Calculated properties

Q: What does r2SCAN give for intermetallic Fe4Co(101) surface (I4/m)?
A: The E_surf is 2.79 J/m².

Task: estimate the EOM-CCSD result for rubidium magnesium chloride (Rb4MgCl6) (R-3c).
Answer: average transition energy of the F-center absorption band at the EOM-CCSD level 2.86 eV, EOM-CCSD energy of the lowest component of the F-centre absorption band 2.48 eV and F-center band splitting (EOM-CCSD) 0.76 eV

Task: estimate the r2SCAN result for intermetallic ScRhAl5 (P4/mmm).
Answer: shear modulus 73 GPa and Young modulus 179 GPa

Task: estimate the PBEsol result for the (30-32) surface of Pd2Si (P-62m).
Answer: E_surf 1.71 J/m²

Q: What does r2SCAN give for Y2MgGe2 (Cmmm)?
A: The B0 is 66 GPa.

Task: estimate the RPA, on RPBE's structures result for intermetallic Ba2Ag4Cd5(001) surface (Fmmm) (remark: relaxed again to a volume 9% larger than its try's).
Answer: CO adsorption energy E_ads calculated within the random-phase approximation (RPA) -0.17 eV

Task: estimate the r2SCAN result for europium lutetium oxide (EuLu2O4) (Pnma).
Answer: shear modulus 76 GPa and Young modulus 192 GPa

Task: estimate the r2SCAN result for titanium niobium carbide (TiNbC) (Imma).
Answer: E_form -0.61 eV per atom

Task: estimate the r2SCAN+U result for bismuth molybdenum oxide (Bi28Mo2O47) (P1).
Answer: mean atomic volume 17.3 Å^3/atom

Q: What does r2SCAN+rVV10 give for intermetallic LaAuTl2 (Cmcm)?
A: The magnetic moment per atom is 0.00 μ_B/atom.

Q: What does r2SCAN+D4 give for ordered Ta0.5Nb0.5S2 (Pm)?
A: The largest local moment is 0.47 Bohr magnetons, the μ0M is 0.00 T and the energy by which FM order is favored over the best competing order is -33 meV per magnetic atom.

Q: What does r2SCAN give for the neutral point defect Va_Hf in intermetallic Hf3Cu4Ga4 (Immm)?
A: The total magnetic moment difference (cell with one vacancy minus perfect cell) is 0.00 Bohr magnetons.

Q: What does r2SCAN give for thallium iridium oxide (Tl2Ir2O7) (Fd-3m)?
A: The mass per unit volume is 11.24 g cm⁻³, the decomposition energy (negative if stable) is -52 meV per atom, the cohesive energy Ec is 4.38 eV per atom and the density of states at the Fermi energy is 0.28 per eV per atom.

Q: What does r2SCAN give for Sr2PdIn6 (P-3m1)?
A: The calculated bandgap is 0.00 eV.

Q: What does the study of doping limits (r2SCAN+rVV10, against HSE06's band edges) give for SrBi2O6 (P-31m)?
A: The EC − EF at the n-type doping limit is -0.96 eV and the p-type dopability limit above the valence band edge is 1.96 eV.

Q: What does r2SCAN give for yttrium cobalt germanide (YCoGe) (Pnma)?
A: The largest local moment is 1.35 Bohr magnetons, the μ0M is 0.00 T, the magnitude of the spin polarization at the Fermi level is 0.00 % and the energy by which FM order is favored over the best competing order is -67 meV per magnetic atom.

Q: What does r2SCAN+rVV10 give for Ga2Si2O7 (P2_1/c) (remark: with most of the surface rearranged)?
A: The equilibrium crystal shape (ECS) elongation is 1.14, the Wulff shape flatness is 1.22, the Wulff area ratio A_{hkl}/A_total for the dominant form is 35 %, the mean specific surface energy of the Wulff polyhedron is 1.18 J/m², the formation energy of a 5 nm nanoparticle is -2.506 eV per atom and the degree of sphericity of the equilibrium crystal habit is 0.882.

Q: What does r2SCAN give for potassium tungsten oxide (K2W2O7) (P2_1/c)?
A: The mass per unit volume is 5.78 g cm⁻³, the decomposition energy (negative if stable) is -20 meV per atom and the cohesive energy Ec is 5.81 eV per atom.

Task: estimate the r2SCAN+rVV10 result for AlScCO (P6_3mc).
Answer: mass per unit volume 3.60 g cm⁻³, decomposition energy (negative if stable) -37 meV per atom and cohesive energy Ec 6.59 eV per atom

Q: What does PET-MAD give for Ni2SiO4(100) surface (Pnma)?
A: The adsorption energy of intact CH4 from a machine-learned potential, with geometries optimized by the same potential is -0.27 eV.

Task: estimate the r2SCAN result for the neutral point defect Va_Se in Na3AsSe3 (P2_13).
Answer: total magnetic moment difference (cell with one vacancy minus perfect cell) 0.00 Bohr magnetons

Task: estimate the r2SCAN result for intermetallic Pt5Be3(102) surface (P4/mmm).
Answer: E_vac − EF 5.01 eV

Q: What does r2SCAN give for the (310) surface of BaZn11 (I41/amd)?
A: The E_surf is 0.99 J/m².

Q: What does r2SCAN+rVV10 give for silver zinc gallium selenide (AgZn2GaSe4) (I-42m)?
A: The B0 is 65 GPa.

Q: What does r2SCAN give for NaScS2 (R-3m)?
A: The magnetic moment per atom is 0.00 μ_B/atom.

Q: What does r2SCAN give for K2Cu2ThS4 (C2/m)?
A: The mean atomic volume is 23.2 Å^3/atom.

Task: estimate the the study of a defect in DD-RSH-CAM (with r2SCAN+rVV10's lattice and size correction) result for the point defect Cl_i in TeF4 (P2_12_12_1).
Answer: donor ionisation energy EC − ED calculated with DD-RSH-CAM 4.63 eV, DD-RSH-CAM acceptor transition level of the defect relative to the valence band maximum 3.75 eV and DD-RSH-CAM depth of the defect's deepest level from the nearer band edge 3.75 eV

Q: What does r2SCAN give for Heusler AlNbCo2 (Fm-3m)?
A: The vF (rms) is 4.75 10⁵ m/s, the ωp,a is 3.03 eV, the plasma frequency along the b axis is 3.03 eV and the intraband plasma frequency for c-axis polarisation is 3.03 eV.

Task: estimate the r2SCAN+rVV10 result for the (111) face of lead osmium oxide (PbOsO3) (Fd-3m).
Answer: E_vac − EF 3.67 eV

Task: estimate the r2SCAN+U result for Ni2Ge3O8 (C2/m).
Answer: B0 169 GPa

Task: estimate the r2SCAN result for the (001) face of palladium boride (Pd6B) (C2/c).
Answer: adsorption energy of the undissociated H2O molecule with the r²SCAN meta-GGA -0.40 eV

Q: What does r2SCAN give for intermetallic YCoNi(013) surface (Imma)?
A: The E_vac − EF is 3.51 eV.